First-principles data

Q: What does rev-vdW-DF2 give for the reaction Rh(cod)(Cp)* → Rh(Cp)* + cod* on Rh(111) precovered with 5.7 NH per nm² (1.57 nm² cell, cod: 1,5-cyclooctadiene) (remark: this method missed its lab check on clean surfaces' barriers; DFT didn't follow the whole path; it binds differently on the clean surface; the clean surface's value is doubtful)?
A: The transition-state destabilization relative to the clean surface, both energies referenced to the gas (positive = less stable) is 1.15 eV.

Task: estimate the optB88-vdW//rev-vdW-DF2 result for the reaction H2O* → OH* + H* on Mo(110) precovered with 10.7 O per nm² (1.12 nm² cell) (remark: the same calculation in rev-vdW-DF2 missed its lab check on clean surfaces' barriers; the layer has a lower arrangement that the search missed; counts from the reactant's rearranged layer).
Answer: transition-state destabilization relative to the clean surface, both energies referenced to the gas (positive = less stable) 0.29 eV

Task: estimate the rev-vdW-DF2 result for the HI(a) → H(a) + I(a) step on a tetragonal MoSi$_2$(112) slab with Si termination and a pre-existing O adlayer of 14.5 atoms per nm² (cell cross-section 1.24 nm^2) (remark: this method missed its lab check on clean surfaces' barriers; the layer has a lower arrangement that the search missed; the surface itself rearranges; may include a further rebuilding of the surface; the clean surface's value is doubtful).
Answer: transition-state destabilization relative to the clean surface, both energies referenced to the gas (positive = less stable) -0.23 eV

Q: What does r2SCAN+rVV10//rev-vdW-DF2 give for the reaction Al(CH3)3* → Al(CH3)2* + CH3* on Al-terminated θ-CuAl2(001) precovered with 1.6 dmap per nm² (1.83 nm² cell, dmap: 1-dimethylamino-2-propoxide) (remark: the same calculation in rev-vdW-DF2 missed its lab check on clean surfaces' barriers; the layer rearranges into a higher form than its reference, and a lower one may exist; the clean surface's cell may differ in width)?
A: The transition-state destabilization relative to the clean surface, both energies referenced to the gas (positive = less stable) is 0.27 eV.

Task: estimate the RPBE//rev-vdW-DF2 result for the reaction Ni(Me-amd)* → Ni* + Me-amd* on Al/Ni-terminated NiAl(110) precovered with 5.3 Al(CH3) per nm² (0.94 nm² cell, Me-amd: N,N'-dimethylacetamidinate) (remark: the saddle has no imaginary mode on a rigid slab).
Answer: transition-state destabilization relative to the clean surface, both energies referenced to the gas (positive = less stable) 1.32 eV

Q: What does rev-vdW-DF2 give for the surface reaction NH$_3$(ads) → NH$_2$(ads) + H(ads) on Ru(0001) precovered with 1.9 ethylcyclopentadienyl groups per nm² (cell cross-section 1.59 nm^2) (remark: this method missed its lab check on clean surfaces' barriers; the clean surface's cell may differ in width)?
A: The transition-state destabilization relative to the clean surface, both energies referenced to the gas (positive = less stable) is 0.28 eV.

Task: estimate the r2SCAN+rVV10//rev-vdW-DF2 result for I transfer to the surface (SiI$_2$* → SiI* + I*) on the Si-terminated C54-TiSi$_2$(111) slab with a preadsorbed Si adlayer of 17.6 atoms nm⁻² (cell cross-section 1.36 nm^2) (remark: the same calculation in rev-vdW-DF2 missed its lab check on clean surfaces' barriers; the layer has a lower arrangement that the search missed; the surface itself rearranges; the layer rearranges into a lower form than its reference; the search may have missed a lower arrangement of the layer; the clean surface's value is doubtful).
Answer: transition-state destabilization relative to the clean surface, both energies referenced to the gas (positive = less stable) -0.76 eV

Task: estimate the r2SCAN+rVV10//rev-vdW-DF2 result for the reaction Ir(EtCp)(chd)* → Ir(cyclo[C(CHCH3)CHCHCHCH])(chd)* + H* on Ir(111) precovered with 5.0 O per nm² (1.61 nm² cell, chd: 1,3-cyclohexadiene) (remark: the same calculation in rev-vdW-DF2 missed its lab check on clean surfaces' barriers).
Answer: transition-state destabilization relative to the clean surface, both energies referenced to the gas (positive = less stable) -0.05 eV

Q: What does optB88-vdW//rev-vdW-DF2 give for the reaction Al(CH3)2Cl* → Al(CH3)2* + Cl* on Al-terminated γ-TiAl(110) precovered with 8.8 Cl per nm² (cell cross-section 1.37 nm^2) (remark: the same calculation in rev-vdW-DF2 missed its lab check on clean surfaces' barriers; the barrier may be far too high, as the path may not begin at the reactant's lowest pose; the surface itself rearranges; counts from the reactant's rearranged layer; the search may have missed a lower arrangement of the layer; may include a further rebuilding of the surface; the layer is metastable; getting through the layer probably has a higher barrier; it binds differently on the clean surface)?
A: The transition-state destabilization relative to the clean surface, both energies referenced to the gas (positive = less stable) is 1.99 eV.

Task: estimate the optB88-vdW//rev-vdW-DF2 result for SiH$_4$(ad) → SiH$_3$(ad) + H(ad) on Co/Si-terminated CoSi(100) precovered with 20.5 × 10¹⁴ Co atoms/cm² (cell cross-section 1.17 nm^2) (remark: the same calculation in rev-vdW-DF2 missed its lab check on clean surfaces' barriers; the barrier may be too low, as DFT didn't follow the whole path; the clean surface's value is doubtful).
Answer: transition-state destabilization relative to the clean surface, both energies referenced to the gas (positive = less stable) -0.70 eV